Computed values

We ran PBE0 on CuZr7O16 (P1) and found that its V/N is 11.3 Å3/atom.
We ran r²SCAN+rVV10 on ScBe3As3 (R-3) and found that its shear elastic modulus is 60 GPa and its E is 144 GPa.